DFT results

Within hybrid DFT (HSE06), Fe incorporated on the Y sublattice in cubic yttrium(III) oxide (charge -2, spin 3/2, on the Y site with 6 O at a mean 2.28 Å, about C1 symmetry, nucleus: Y with 6 O at 2.23 to 2.35 Å, 3.27 Å from the atom with the most spin) (remark: hardly checked against measurements for such a metal; the isotropic part lacks core polarization) is found to have a smallest-magnitude principal component of A(⁸⁹Y) of 5.37 MHz, a ⁸⁹Y hyperfine A-tensor eigenvalue of second-largest magnitude of 5.46 MHz and a ⁸⁹Y HFC principal value (largest in magnitude) of 6.25 MHz.